{"compound": "TaMo7", "space_group": "Immm", "system": "(010) surface plane", "method": "r2SCAN", "work function [eV]": 4.53}
{"compound": "Mn3Sn(PO4)4", "space_group": "Pm", "method": "PBEsol+DMFT at 600 K", "magnetic ions' share of the states at the poorer edge of the gap by DMFT, taken as 0 if there is no gap or a wide band sets it [%]": 44}
{"compound": "Mn3Se2S4", "space_group": "Pbca", "method": "r2SCAN", "density [g/cm³]": 4.22, "energy above competing phases [meV/atom]": 87, "cohesive energy [eV/atom]": 3.62}
{"compound": "LuAs3O9", "space_group": "Cc", "method": "r2SCAN+rVV10", "net moment [μB per atom]": 0.00}
{"compound": "Tm5TaN6", "space_group": "C2/m", "method": "r2SCAN", "energy of formation [eV per atom]": -1.99}
{"compound": "Mo2TeS3", "space_group": "P3m1", "method": "r2SCAN+rVV10", "volume [Å³ per atom]": 19.7}
{"compound": "FeGa", "space_group": "R-3m", "method": "r2SCAN", "largest atomic moment [μB]": 2.68, "magnetisation [T]": 1.03, "size of the spin polarisation at Fermi level [%]": 64, "lead of parallel spins over the best other order [meV per magnetic atom]": 7}
{"compound": "BaAl4", "space_group": "I4/mmm", "method": "PBEsol", "net moment [μB per atom]": 0.00}